Simulation summary

When kagome-staircase nickel orthovanadate is calculated with HSE06, the polycrystalline shear modulus G is 71.1 GPa, the orientation-averaged Young's modulus is 183 GPa, the ν (polycrystalline) is 0.284, the C11 is 223 GPa, the C12 is 90.5 GPa and the C13 is 90.8 GPa.

When cubic Ca₃Cr₂Si₃O₁₂ (Ia-3d) is calculated with rVV10, the C33 is 286 GPa, the C44 is 78.2 GPa and the C66 is 78.2 GPa. In the lab, it shows a C44 of 84 GPa (uvarovite, garnet, single crystal, 298 K).